Q: What does rev-vdW-DF2 give for the band of the Si-O stretch of OH bonded to Si (one mode per cell) at the reacting site after the step O-H* + RuCp2 → O-Ru(C5H5)* + CpH on OH-terminated α-cristobalite SiO2(101) with 4.9 single Si-OH groups per nm² (1.6 nm² surface cell) (remark: the product may have lower forms)?
A: The mean bond length ⟨r⟩ of the stretching bonds is 1.641 Å.

Q: What does rev-vdW-DF2 give for the band of the C-C stretch of CH3 bonded to C (mixed with the rock of CH3 bonded to C; the higher in wavenumber of 2 such; one mode per cell) at the reacting site after the step N-H* + Hf(NEtMe)4 → N-Hf(NEtMe)3* + HNEtMe on 2×1-reconstructed (100) face of silicon with each row consisting of identically oriented NH2–Si–Si–H dimers (1.2 nm² surface cell) (remark: the product may have lower forms)?
A: The mean bond length ⟨r⟩ of the stretching bonds is 1.534 Å.